{"formula": "elpasolite Cs2NaScF6", "sg": "Fm-3m", "xc": "r2SCAN", "remark": "The zero-point shift is larger than 1.5 eV, far beyond any that we have tested, so it's doubtful", "thermal expansion contribution to the band gap temperature coefficient at room temperature [meV/K]": -0.11, "lattice expansion contribution to the zero-point renormalization of the band gap [meV]": -8, "thermal expansion contribution to the band gap renormalization at room temperature (including zero-point expansion) [meV]": -26}
{"formula": "CaC2-type barium dioxide", "xc": "r2SCAN", "slope of E_g(T) at room temperature [meV/K]": -0.08, "band gap ZPR [meV]": -359, "band-gap renormalisation ΔE_g at room temperature [meV]": -343, "ΔE_g (0 K → 300 K) [meV]": 16, "average high-frequency dielectric constant ε_∞": 3.40}
{"formula": "cubic Cd₈Te₇Se", "sg": "No. 216", "xc": "r2SCAN", "(∂E_g/∂T)_V at room temperature [meV/K]": -0.26, "zero-point vibrational correction to the bandgap without lattice expansion [meV]": -40, "electron-phonon renormalization of the band gap at room temperature (fixed lattice) [meV]": -104}
{"formula": "AlAs (aluminium arsenide)", "xc": "r2SCAN", "thermal expansion contribution to the band gap temperature coefficient at room temperature [meV/K]": 0.02, "lattice expansion contribution to the zero-point renormalization of the band gap [meV]": 7, "thermal expansion contribution to the band gap renormalization at room temperature (including zero-point expansion) [meV]": 8}